First-principles data

tetragonal SrAg2SiSe4 in I-42m / the study of doping limits (r²SCAN, against HSE06's band edges) / VBM-referenced Fermi energy at the hole-doping limit: -1.01 eV / n-type dopability limit below the conduction-band minimum (CBM): 0.80 eV / higher of the two doping limits, each measured into the gap from its band edge: 0.80 eV
olivine-type Cd2GeO4 in Pnma / the study of doping limits (r²SCAN, against HSE06's band edges) / VBM-referenced Fermi energy at the hole-doping limit: 1.01 eV
trigonal ordered Mg0.2Zn0.8S in P3m1 / the study of doping limits (r²SCAN, against HSE06's band edges) / VBM-referenced Fermi energy at the hole-doping limit: -0.10 eV
monoclinic Ti3SnO8 in P2/m / the study of doping limits (r²SCAN, against HSE06's band edges) / VBM-referenced Fermi energy at the hole-doping limit: 1.26 eV / n-type dopability limit below the conduction-band minimum (CBM): 0.01 eV